Computed values

With r2SCAN, we obtain for NiPdSi (No. 129) a mean atomic volume of 12.6 Å³/atom. Calculations on MnNi₃Pt₄ (No. 139) with r2SCAN yield a net magnetization of 1.00 μ_B/atom. With r2SCAN+rVV10, we obtain for Ge₂₄NaSn₆Te₃₂W (No. 160) a mean atomic volume of 28.2 Å³/atom. Calculations on HfF3 (Pnma) with HSE06 yield a calculated direct band gap of 2.40 eV.